Simulation summary

Within r2SCANh, a Rb atom occupying a Cs lattice site in AuCs2H5 (space group I4mm, no. 107) (substitution level 1/8) is found to have a calculated E_LUMO − E_HOMO of 2.206 eV.
Within r2SCAN, As substituting for Se (site 3 of 6) in Ge8SSe6Te (space group P1) (1 in 12) is found to have a calculated E_LUMO − E_HOMO of 0.000 eV.
A neutral As vacancy (next to 4 In) in Al3In2PAs4 (space group R3m, no. 160) (40 atoms/cell) was studied in LDA, where its calculated E_LUMO − E_HOMO equals 0.000 eV.
A Ca atom occupying an In lattice site in monoclinic indium digermanate (substitution level 1/6) was studied in evGW0@r2SCAN, where its calculated E_LUMO − E_HOMO equals 2.315 eV.
A neutral Pd vacancy (site 2 of 2) in Pd2SeS3 (space group Pc, no. 7) (24 atoms/cell) was studied in BEEF-vdW, where its calculated E_LUMO − E_HOMO equals 0.000 eV.
A Cu atom occupying a Mg lattice site (site 2 of 2) in TiMgSiO5 (space group P1, no. 1) (substitution level 1/4) was studied in r2SCAN, where its calculated E_LUMO − E_HOMO equals 1.645 eV.
A neutral Nb vacancy in NbOCl2Br (space group C2) (30-atom cell) was studied in HSE06+D3(BJ), where its calculated E_LUMO − E_HOMO equals 1.721 eV, its net spin magnetisation per cell equals 1 μ_B and its largest on-site spin moment equals 0.556 μ_B.
A N atom occupying a Si lattice site in barium silicide (BaSi2) (space group P4_332, no. 212) (x_N = 3.12%) was studied in PBEsol, where its calculated E_LUMO − E_HOMO equals 0.000 eV.